formula; space group; theory; result
SrIn6Sn2; P-3m1; r2SCAN meta-GGA; "reflectivity at 450 nm 81 %; reflectivity at 550 nm 83 %; reflectivity at 633 nm 82 %; reflectivity at 650 nm 82 %"
monoclinic Na3CeSb2S6; C2/m, #12; r2SCAN meta-GGA; "average volume of sodium atoms by Bader partitioning 9.6 Å³; average volume of cerium atoms by Bader partitioning 20.3 Å³; average volume of antimony atoms by Bader partitioning 20.3 Å³; average volume of sulfur atoms by Bader partitioning 32.1 Å³"